DFT results

Crystal	Space group	Functional	Result
tetragonal ZrSnTe	P4/nmm	PET-OMAD-S (machine-learned potential)	shear modulus (VRH average) 50.63 GPa; Hill-averaged Young's modulus 127.4 GPa; second-order elastic constant C$_{11}$ 136.4 GPa; second-order elastic constant C$_{12}$ 79.70 GPa; second-order elastic constant C$_{13}$ 48.86 GPa; second-order elastic constant C$_{33}$ 162.7 GPa
rhombohedral YAl$_{3}$	R-3m	PET-OMAD-S (machine-learned potential)	shear modulus (VRH average) 61.17 GPa; Hill-averaged Young's modulus 146.1 GPa; second-order elastic constant C$_{11}$ 154.9 GPa; second-order elastic constant C$_{12}$ 41.94 GPa; second-order elastic constant C$_{44}$ 64.51 GPa; VRH Poisson's ratio 0.194
orthorhombic V$_{3}$C$_{2}$N	Immm	MACE-MPA-0 (machine-learned potential)	shear modulus (VRH average) 166.6 GPa; Hill-averaged Young's modulus 425.8 GPa; VRH Poisson's ratio 0.278; v$_{L}$ (polycrystal) 9.567 km/s; aggregate shear-wave velocity V$_{S}$ 5.306 km/s; Θ$_{D}$ (elastic) 848.3 K
orthorhombic MgCd$_{2}$ZnSTe$_{3}$	Amm2	PET-OMat-S (machine-learned potential)	shear modulus (VRH average) 14.34 GPa; Hill-averaged Young's modulus 38.22 GPa; VRH Poisson's ratio 0.333; v$_{L}$ (polycrystal) 3.447 km/s; aggregate shear-wave velocity V$_{S}$ 1.727 km/s; Θ$_{D}$ (elastic) 182.6 K